Calculated properties

1. RbSr4(BO3)3 in Ama2, no. 40: r2SCAN shifted to the HSE06 gap long-wavelength refractive index 1.70, high-frequency relative permittivity 2.90, index of refraction at 589 nm 1.72, birefringence in the long-wavelength limit 0.025, birefringence (λ = 589 nm) 0.027, Abbe number 63